At the harmonic transition-state theory on RPBE//rev-vdW-DF2 level, the formation of Al(CH3)2* and Cl* from Al(CH3)2Cl* on the Al/Ni-terminated NiAl(110) slab with CO preadsorbed at a surface density of 8.5 nm⁻² (0.94 nm² cell) (remark: the saddle has no imaginary mode on a rigid slab; any barrier to entering the layer is left out; may be too fast, as any rise to the separated fragments isn't counted) shows a log10(reaction probability per collision from the gas) at 300 °C, site blocking by the layer ignored of -16.9.

At the r²SCAN level, a freestanding NW (wire axis ∥ [0001], D = 0.87 nm) of NbSi2 (P6222) (27 atoms per repeat, as Nb9Si18) (remark: partly reconstructed from the ideal cut; magnetic here, unlike the bulk, perhaps spuriously; functionals differ widely on its moments; another spin state competes; another spin state is nearly tied, and may conduct very differently) shows a max. site magnetic moment of 0.22 μ_B, a min. on-site moment μ_min (negative if antiparallel to μ_max) of -0.02 μ_B and a net magnetic moment per 27-atom cell (sum of atomic moments) of 0.54 μ_B.

According to HSE06 on r²SCAN geometries, an extra Ca atom in amorphous Ta3N5 (Fermi level at mid-gap) (remark: not checked against measurements; a learned potential made the glass) has an energetically favoured charge state of 2 e.

At the harmonic transition-state theory on optB88-vdW//rev-vdW-DF2 level, the reaction MoI4* → MoI3* + I* on Si-terminated tetragonal MoSi2(112) precovered with 7.3 H per nm² (1.24 nm² cell) (remark: the same calculation in rev-vdW-DF2 missed its lab check on clean surfaces' barriers; the surface itself rearranges; the layer rearranges into a higher form than its reference, and a lower one may exist; may be too fast, as any rise to the separated fragments isn't counted) shows a log10(reaction probability per collision from the gas) at 300 °C, site blocking by the layer ignored of 0.0.